Computed values

Formula & Space group & Method & Theoretical minimum direct energy gap [eV] & Theoretical SOC-corrected band gap [eV] & D$_{calc}$ [g cm⁻³] & E$_{compound}$ − E$_{competing}$ phases [meV/atom] \\
\hline
ordered MgSe$_{0.2}$S$_{0.8}$ & C2/m & HSE06+D3 & 3.63 & 3.44 & 3.17 & 8 \\